DFT results

| compound | symmetry | system | method | remark | result |
|---|---|---|---|---|---|
| Dy3CS2 | C2/m | - | r²SCAN | 4f moments left out | magnetic moment per atom 0.00 μ_B/atom |
| La3ZnO | Imma | - | PBEsol | - | ωln 8.4 meV; λL (clean limit) 80 nm; coherence length ξ of the defect-free superconductor 711 nm; λ⟨ω²⟩ 96 meV² |
| Nb-Rh compound Nb2Rh5 | Cmmm, no. 65 | (171) face | r²SCAN | - | work function φ 4.94 eV |
| ordered Mg0.5Cd0.5Te | I-42d, no. 122 | temperature: 300 | r²SCAN | - | c-axis κ_lat at 300 K from first-principles Boltzmann transport (r²SCAN) 5.09 W/(m·K) |
| silver tin telluride Ag3SnTe3 | R-3, no. 148 | (01-12) face | r²SCAN | - | work function φ 5.06 eV |
| Mo2O4(P2O7) | Pnma | (101) surface | r2SCAN+U | - | surface energy per unit area 0.16 J m-2 |
| cubic cadmium(II) telluride | - | start: r²SCAN, carriers: holes | G0W0 from r2SCAN | - | G0W0 hole effective mass along the lightest direction 0.53 m₀; one-shot GW effective mass of holes in the heaviest direction 0.53 m₀; assured hole density-of-states effective mass (G0W0) 0.83 m₀; G0W0 Fermi surface complexity factor for holes 1.9; assured p-type complexity factor calculated with G0W0 1.9 |
| AgIn3Sb2Te2 | P-4m2 | - | r2SCAN+rVV10 | - | ρ_calc 5.78 g cm⁻³; energy above the convex hull of competing phases 12 meV per atom; cohesion energy 2.95 eV atom⁻¹ |